amorphous In-Ga-Zn oxide (In:Ga:Zn = 1:3:6), O atom (bonded to 1 Ga and 3 Zn; 3.59 Å from the defect) at an O vacancy (charge 0; the missing O was bonded to 1 In and 2 Zn; nearest metals Zn at 1.6 Å, Zn at 1.7 Å, In at 1.9 Å, Zn at 3.0 Å and Zn at 3.0 Å)
functional: HSE06 on r2SCAN geometries
remark: such values missed their lab check; a learned potential made the glass
¹⁷O C_Q: -2.12 MHz

amorphous InGaZnO₄ quenched at 3 K/ps, O atom (bonded to 3 In and 1 Zn; 3.54 Å from the defect) at an O vacancy (charge 0; the missing O was bonded to 2 In and 1 Ga; nearest metals Ga at 1.6 Å, In at 1.8 Å, In at 2.4 Å, Ga at 3.3 Å and Zn at 3.4 Å)
functional: LAK on r2SCAN geometries
remark: such values missed their lab check; a learned potential made the glass
¹⁷O C_Q: -2.44 MHz

amorphous 5:1:6 indium-gallium-zinc oxide, O atom (bonded to 3 In and 1 Zn; 2.72 Å from the defect) at interstitial H (charge -1; as a hydroxyl; nearest metals Zn at 2.4 Å, Zn at 2.5 Å, In at 2.6 Å, In at 2.6 Å and In at 3.1 Å)
functional: HSE06 on r2SCAN geometries
remark: such values missed their lab check; a learned potential made the glass; it may ionize in a larger cell; metals trap two of the electrons, and in HSE06 such forms are almost never as stable as charge +1; includes a lasting rearrangement of the glass
¹⁷O C_Q: 2.52 MHz

amorphous Ga-Zn-O with Ga:Zn = 2:1, O atom (bonded to 3 Ga and 1 Zn; to 2 Ga and 1 Zn without the defect; 3.02 Å from the defect) at an O vacancy holding one H (charge -1; as H on metal; the missing O was bonded to 3 Ga; nearest metals Ga at 1.4 Å, Ga at 1.6 Å, Ga at 2.2 Å, Ga at 3.4 Å and Zn at 3.4 Å)
functional: LAK on r2SCAN geometries
remark: such values missed their lab check; a learned potential made the glass; metals trap two of the electrons, and in HSE06 such forms are almost never as stable as charge +1; the sign means little, as η is near 1
¹⁷O C_Q: -2.97 MHz

amorphous Ga-Zn-O with Ga:Zn = 5:1, O atom (bonded to 3 Ga; 3.80 Å from the defect) at interstitial H (charge -1; as H on metal; nearest metals Ga at 1.7 Å, Ga at 2.0 Å, Ga at 2.2 Å, Ga at 2.7 Å and Ga at 2.9 Å)
functional: HSE06 on r2SCAN geometries
remark: such values missed their lab check; a learned potential made the glass; usually not the lowest form at this charge
¹⁷O C_Q: 5.88 MHz

amorphous In-Zn-O with In:Zn = 1:1, O atom (bonded to 2 In and 1 Zn; 3.28 Å from the defect) at an O vacancy holding two H (charge +2; as one H on metal and a hydroxyl; the missing O was bonded to 3 In and 1 Zn; nearest metals Zn at 1.9 Å, In at 2.2 Å, In at 2.2 Å, In at 2.7 Å and Zn at 3.3 Å)
functional: r2SCAN
remark: such values missed their lab check; a learned potential made the glass; the structure isn't a minimum in HSE06
¹⁷O C_Q: 4.32 MHz
asymmetry η_Q of the quadrupole coupling tensor: 0.47

amorphous In-Zn oxide (In:Zn = 1:3), O atom (bonded to 4 Zn; 3.81 Å from the defect) at an O vacancy holding one H (charge +1; as H on metal; the missing O was bonded to 1 In and 3 Zn; nearest metals Zn at 1.9 Å, In at 2.1 Å, Zn at 2.3 Å, Zn at 2.8 Å and Zn at 3.2 Å)
functional: r2SCAN
remark: such values missed their lab check; a learned potential made the glass
¹⁷O C_Q: 1.36 MHz
asymmetry η_Q of the quadrupole coupling tensor: 0.80

amorphous Ga-Zn oxide (Ga:Zn = 1:2), O atom (bonded to 3 Ga and 1 Zn; 2.57 Å from the defect) at an O vacancy (charge 0; the missing O was bonded to 2 Ga and 1 Zn; nearest metals Ga at 1.5 Å, Ga at 1.6 Å, Zn at 2.0 Å, Zn at 2.7 Å and Zn at 3.6 Å)
functional: r2SCAN
remark: such values missed their lab check; a learned potential made the glass
¹⁷O C_Q: -2.99 MHz
asymmetry η_Q of the quadrupole coupling tensor: 0.55

amorphous 3:2:1 indium-gallium-zinc oxide, O atom (bonded to 2 Ga and 1 Zn at 1.85 to 1.97 Å), defect-free, melt-quenched sample 1
functional: LAK on r2SCAN geometries
remark: such values missed their lab check; a learned potential made the glass
¹⁷O C_Q: 3.47 MHz

amorphous Ga-Zn-O with Ga:Zn = 1:5, O atom (bonded to 1 Ga and 2 Zn at 1.84 to 1.95 Å), defect-free, melt-quenched sample 1
functional: LAK on r2SCAN geometries
remark: such values missed their lab check; a learned potential made the glass; the sign means little, as η is near 1
¹⁷O C_Q: -3.69 MHz

amorphous 1:3:2 indium-gallium-zinc oxide, O atom (bonded to 2 Ga and 2 Zn at 1.91 to 2.01 Å), defect-free, melt-quenched sample 3
functional: r2SCAN with semicore states
remark: such values missed their lab check; a learned potential made the glass
¹⁷O C_Q: -2.42 MHz

amorphous In-Ga-Zn oxide (In:Ga:Zn = 4:2:3), O atom (bonded to 2 In and 1 Ga; to 2 In, 1 Ga and 1 Zn without the defect; 3.98 Å from the defect) at interstitial H (charge +1; as a hydroxyl; nearest metals Zn at 2.5 Å, In at 2.6 Å, In at 2.9 Å, In at 3.1 Å and Ga at 3.2 Å)
functional: r2SCAN
remark: such values missed their lab check; a learned potential made the glass
¹⁷O C_Q: 4.94 MHz
asymmetry η_Q of the quadrupole coupling tensor: 0.89

amorphous 1:1:2 indium-gallium-zinc oxide, O atom (bonded to 2 In and 1 Ga; to 2 In, 1 Ga and 1 Zn without the defect; 3.43 Å from the defect) at an O vacancy (charge +2; the missing O was bonded to 2 In and 2 Zn; nearest metals Zn at 2.1 Å, In at 2.1 Å, In at 2.5 Å, Zn at 2.7 Å and Zn at 3.3 Å)
functional: LAK on r2SCAN geometries
remark: such values missed their lab check; a learned potential made the glass
¹⁷O C_Q: 2.43 MHz

amorphous In-Zn oxide (In:Zn = 5:1), O atom (bonded to 3 In and 1 Zn; 3.35 Å from the defect) at an O vacancy holding two H (charge 0; as two H on metals; the missing O was bonded to 3 In; nearest metals In at 2.0 Å, In at 2.1 Å, In at 2.3 Å, In at 2.8 Å and In at 3.3 Å)
functional: r2SCAN
remark: such values missed their lab check; a learned potential made the glass; the sign means little, as η is near 1
¹⁷O C_Q: 2.13 MHz
asymmetry η_Q of the quadrupole coupling tensor: 0.92

amorphous 10:1:1 indium-gallium-zinc oxide, O atom (bonded to 2 In and 1 Zn at 1.93 to 2.15 Å), defect-free, melt-quenched sample 3
functional: r2SCAN with semicore states
remark: such values missed their lab check; a learned potential made the glass
¹⁷O C_Q: 3.41 MHz

amorphous In-Ga-Zn oxide (In:Ga:Zn = 2:1:1), O atom (bonded to 3 In and 1 Zn; 2.90 Å from the defect) at interstitial H (charge -1; as H on metal; nearest metals Zn at 1.6 Å, In at 1.8 Å, In at 3.2 Å, In at 3.4 Å and Ga at 3.5 Å)
functional: r2SCAN
remark: such values missed their lab check; a learned potential made the glass; usually not the lowest form at this charge; includes a lasting rearrangement of the glass
¹⁷O C_Q: -2.13 MHz
asymmetry η_Q of the quadrupole coupling tensor: 0.86

amorphous In-Zn-O with In:Zn = 2:1, O atom (bonded to 2 In and 1 Zn; 3.57 Å from the defect) at an O vacancy holding one H (charge +1; as H on metal; the missing O was bonded to 4 In; nearest metals In at 2.1 Å, In at 2.2 Å, In at 2.6 Å, In at 3.0 Å and In at 3.5 Å)
functional: LAK on r2SCAN geometries
remark: such values missed their lab check; a learned potential made the glass
¹⁷O C_Q: 4.87 MHz

amorphous In-Ga-Zn oxide (In:Ga:Zn = 1:1:4), O atom (bonded to 1 In, 1 Ga and 2 Zn; 3.34 Å from the defect) at an O vacancy holding two H (charge 0; as two H on metals; the missing O was bonded to 1 In and 3 Zn; nearest metals Zn at 1.9 Å, Zn at 2.1 Å, Zn at 2.3 Å, In at 2.6 Å and Zn at 3.1 Å)
functional: LAK on r2SCAN geometries
remark: such values missed their lab check; a learned potential made the glass
¹⁷O C_Q: -1.91 MHz

amorphous In-Zn oxide (In:Zn = 1:5), O atom (bonded to 1 In and 3 Zn; 3.12 Å from the defect) (the higher in coupling of 2 such) at an O vacancy (charge 0; the missing O was bonded to 3 In; nearest metals In at 1.8 Å, In at 1.9 Å, In at 2.3 Å, Zn at 3.1 Å and Zn at 3.2 Å)
functional: LAK on r2SCAN geometries
remark: such values missed their lab check; a learned potential made the glass; the sign means little, as η is near 1
¹⁷O C_Q: 2.36 MHz

amorphous In-Ga-Zn oxide (In:Ga:Zn = 3:1:1), O atom (bonded to 2 In and 1 Ga; 2.85 Å from the defect) at interstitial H (charge +1; as a hydroxyl; nearest metals In at 2.5 Å, Zn at 2.6 Å, In at 2.8 Å, In at 2.8 Å and Zn at 2.8 Å)
functional: LAK on r2SCAN geometries
remark: such values missed their lab check; a learned potential made the glass; includes a lasting rearrangement of the glass
¹⁷O C_Q: 2.54 MHz

amorphous 4:1:1 indium-gallium-zinc oxide, O atom (bonded to 2 In and 1 Ga; 2.76 Å from the defect) at an O vacancy holding two H (charge 0; as two H on metals; the missing O was bonded to 3 In and 1 Ga; nearest metals In at 2.2 Å, In at 2.2 Å, In at 2.2 Å, Ga at 2.3 Å and In at 3.1 Å)
functional: r2SCAN
remark: such values missed their lab check; a learned potential made the glass
¹⁷O C_Q: 4.65 MHz
asymmetry η_Q of the quadrupole coupling tensor: 0.23